Relaxed structures from a DFT study of the gas-phase oxidative addition WCp2 + HBr → WHCp2Br

They can include metastable forms and fragments. Learned potentials proposed many of the starting structures.

A free molecule (1 Br, 10 C, 11 H and 1 W atoms, singlet), relaxed in ωB97X-D3(BJ):
23
pbc="F F F"
W 0.036 -0.045 0.37
Br 0.123 -1.385 2.595
C -1.522 1.311 -0.503
H -1.308 2.281 -0.947
C -1.961 1.08 0.842
H -2.048 1.831 1.624
C -2.238 -0.295 0.988
H -2.523 -0.777 1.92
C -1.969 -0.971 -0.234
H -2.133 -2.028 -0.431
C -1.556 0.04 -1.174
H -1.38 -0.12 -2.234
C 1.642 0.926 -0.858
H 1.571 1.93 -1.269
C 1.226 -0.299 -1.487
H 0.789 -0.385 -2.477
C 1.583 -1.403 -0.632
H 1.445 -2.463 -0.833
C 2.264 -0.844 0.483
H 2.622 -1.404 1.343
C 2.297 0.561 0.364
H 2.729 1.249 1.087
H 0.313 1.209 1.463
